Calculated properties

monoclinic HfO2 [P21/c], Ti on Hf's site next to interstitial Li, charge -1, spin 1, about C1 symmetry, nucleus: Ti with 7 O at 2.09 to 2.38 Å and 1 Li at 2.31 Å, part of the defect and with the most spin by DD-PBE0 on HSE06 geometries (remark: transition-metal guests' couplings missed their lab check; the orbital term is left out, and may be large) -> A_dip(⁴⁷Ti) (A∥ = A_iso + 2A_dip) -3.33 MHz
Ti(CH3CH(CH3)OH)(NH2)/TiN(100) (N/Ti-terminated) by rev-vdW-DF2 (remark: some starts fell apart, so it may be short-lived) -> q_Bader(ads) 0.40 e, work function change upon adsorption at one adsorbate per 1.07 nm² -1.02 eV, highest unscaled harmonic adsorbate frequency ω_max 3579 1/cm
α-cristobalite SiO2(101) with 4.9 × 10¹⁴ NH2 cm⁻², etch step (*O)3SiF + HF(g) + H2O(g) → (*O)2SiF2 + *OH + H2O(g) (HF breaking the Si-O back bond, with H2O as the proton's relay), supercell cross-section 1.63 nm² by rev-vdW-DF2//r2SCAN+rVV10 (remark: r2SCAN+rVV10 missed its lab check on barriers; a proton is already shared or passed in the adsorbed state; other bonds change too; the surface is metastable, as it has a lower form) -> reaction barrier measured from the adsorbed initial state 1.34 eV
GaF3(01-12) at its fivefold site, ligand transfer F* + SiCl3(CH3) → Cl* + SiFCl2(CH3), which hands Cl to a top Ga atom (originally bonded to 5 F), 2.01 nm² cell by transition-state theory on ωB97M-V//r2SCAN+rVV10 (remark: r2SCAN+rVV10 missed its lab check on barriers) -> log10 r (r in s⁻¹ per free site) from the gas phase at 1 Torr, 150 °C 4.4, log10 r (r in s⁻¹ per free site) from the gas phase at 1 Torr, 250 °C 3.5, log10 r (r in s⁻¹ per free site) from the gas phase at 1 Torr, 350 °C 3.0, common logarithm of the elementary-step rate constant in s⁻¹ at 150 °C, referenced to the adsorbed state 7.3, common logarithm of the elementary-step rate constant in s⁻¹ at 250 °C, referenced to the adsorbed state 8.2, common logarithm of the elementary-step rate constant in s⁻¹ at 350 °C, referenced to the adsorbed state 8.9
amorphous-phase In2O3, O atom (bonded to 4 In; 2.94 Å from the defect) at an O vacancy holding one H (charge +1; as H on metal; the missing O was bonded to 4 In; nearest metals In at 1.9 Å, In at 2.2 Å, In at 2.2 Å, In at 2.7 Å and In at 3.4 Å) by r2SCAN (remark: not checked against measurements; a learned potential made the glass; without the cell's charged background, about 0.2 eV higher per unit of positive charge; with the core hole its sign may differ) -> initial-state O 1s core-level binding energy shift relative to the O average in the defect-free film 0.17 eV, initial-state O 1s core-level binding energy shift relative to the same atom in the defect-free structure 0.02 eV
Al2O3-on-Al0.25Ga0.75N heterostructure with (0001) substrate orientation, O atom (bonded to 2 Al at 1.84 to 1.87 Å and 1 Ga at 1.85 Å; 3.0 Å from the defect's centre; 0.8 Å into the amorphous Al2O3 from the interface at the Ga face (0001) of Al0.25Ga0.75N) at a Ga dangling bond (backed by three N) with added OH (charge 0; 0.3 Å into the amorphous Al2O3 from the interface at the Ga face (0001) of Al0.25Ga0.75N) in a stack by HSE06 ΔSCF (remark: atoms' shifts narrowly missed their lab check; one small model of the interface; the glass has partly ordered) -> ΔBE(O 1s) vs. the interior mean of defect-free amorphous Al2O3 -0.26 eV
HfSiO4 [I4_1/amd], B_Si-P_Si associate, charge -1, spin 1/2, about C1 symmetry, nucleus: P with 4 O at 1.60 to 1.68 Å, part of the defect and with the most spin by PBEsol on HSE06 geometries (remark: this charge is never the stable one) -> atomic spin population (Voronoi partitioning) 0.441 electrons
bare NiAl(110), ordered monolayer of the phosphonic acid C10H6F17O3P (R-PO(OH)2 → RPO3H* + ½ H2, R = 1H,1H,2H,2H-perfluorodecyl) by optB88-vdW on rev-vdW-DF2 geometries (remark: this kind of calculation missed its lab check) -> surface density that minimises the energy per adsorbed molecule (2.47, 2.89 and 3.46 compared) 2.89 molecules/nm²
anatase-phase TiO2 (space group I41/amd) with 1.56% of the Ti atoms replaced by Hf (4.6×10²⁰ cm⁻³), periodic neutral impurities, r2SCAN lattice of the undoped host, spin-orbit coupling neglected by TASK on r2SCAN geometries (remark: not checked against measurements) -> conduction-band velocity normalised to the undoped value, after correction for supercell folding, at the energy to which one electron per dopant would fill the band 1, Bloch spectral weight of the unfolded CB where E_F would lie if each dopant donated one electron 98 %, proportion of conduction-band wavefunction weight on Hf sites at E_F assuming one electron per dopant 0.1 %, conduction-band character from the original atom on the dopant site before substitution, at the one-electron-per-dopant Fermi level 1.5 %
H-terminated Si(110) (apart from the reaction site), band of the umbrella of CH3 bonded to Si (one mode per cell) at the reacting site after the step SiH3CH3(g) → SiH3* + CH3* (at two bonded surface atoms (bare Si and bare Si)), supercell cross-section 1.3 nm² by rev-vdW-DF2 (remark: not checked against measurements; the product may have lower forms) -> IR intensity per cell from the dynamic dipole normal to the surface 4.5 km/mol
reaction Rh(cod)(Cp)* → Rh(cod)* + (Cp)* on Rh(111) precovered with 5.7 NH per nm², 1.57 nm² cell, cod: 1,5-cyclooctadiene by r2SCAN+rVV10//rev-vdW-DF2 (remark: the same calculation in rev-vdW-DF2 missed its lab check on clean surfaces' barriers; the barrier may be too high, as the path starts above the reactants' lowest state; a lower path may have been missed; the slab's lower magnetic state isn't used) -> energy barrier for the surface reaction from the adsorbed initial state 2.33 eV, E_a,app (from the gas-phase reactant) 1.06 eV
bare Ir(111), C atom (bonded to H and 2 C, and to Ir of the surface; C-C 1.48 to 1.51 Å, C-surface Ir 2.10 Å; one of 3 alike) of intact adsorbed RuCp2, coverage 0.98 per nm² by r2SCAN ΔSCF on r2SCAN+rVV10 geometries (remark: not checked against measurements; partly dissociated, with a bond stretched by over 18%; at best metastable, as a reacted form is lower) -> C 1s core-level shift relative to C bonded to H, 2 C and Ru in gas-phase RuCp2 (adsorbate-free surface's work function added) -0.89 eV, initial-state part of the C 1s shift (relative to C bonded to H, 2 C and Ru in gaseous RuCp2, after adding the adsorbate-free surface's work function) 1.62 eV, final-state (screening) part of the C 1s shift (relative to C bonded to H, 2 C and Ru in gaseous RuCp2, after adding the adsorbate-free surface's work function) -2.51 eV
F/2H-MoS2 (adatom on a free-standing monolayer, ε_xx = ε_yy = +4%) by HSE06 (remark: depends on the cell's size; not checked against measurements) -> defect formation energy in the neutral charge state, with the chemical potential set by F2 gas -0.40 eV
amorphous In-Ga mixed oxide with a molar In-to-Ga ratio of 1:1, O atom (neighbours Ga at 1.88 Å (which has 4 O), Ga at 1.91 Å (4 O), In at 2.18 Å (5 O), In at 2.26 Å (5 O)), quenched, defect-free, sample ID 8, 1 eV broadening applied, energy calibrant: measured ZnO peak by r2SCAN with half a core hole (remark: such values missed their lab check; a learned potential made the glass) -> oxygen K-edge XAS onset (0.25 Mb cross-section threshold) 533.13 eV, spectral centroid E_c of the oxygen K-edge absorption in the range 528 to 548 eV 539.20 eV, oxygen K-edge absorption peak energy (1st of 2 peaks) 537.0 eV, O K-edge XAS peak position (peak 2 of 2) 540.9 eV
bixbyite Y2O3, Ge_Y-Hf_Y associate, charge -1, spin 1/2, on the Y site with 6 O at a mean 2.28 Å and the Y site with 6 O at a mean 2.28 Å, about C1 symmetry, nucleus: Ge with 2 O at 1.91 to 1.95 Å, part of the defect and with the most spin by PBEsol on HSE06 geometries (remark: the isotropic part lacks core polarization) -> ⁷³Ge Fermi contact hyperfine interaction -57.0 MHz, b(⁷³Ge) (hyperfine tensor with A∥ = a + 2b) -26.3 MHz
substitutional Pb on the Ga site in freestanding GaSe monolayer by HSE06 (remark: such sites, shapes and spins missed their lab check) -> total magnetic moment (spin only) in charge state -1 0.0 μ_B, nearest-neighbor distance of the Pb atom (to Se) in the -1 charge state 2.87 Å, net atomic charge of Pb from Bader analysis, charge state -1 0.72 e